Computed values

Ti3Se3S (space group #176) was studied in r2SCAN meta-GGA, where its ρ_calc equals 4.73 g/cm³, its E_hull (compound itself excluded from the hull) equals -26 meV/atom, its cohesive energy of the solid equals 4.98 eV per atom and its D(EF) equals 0.29 per eV per atom.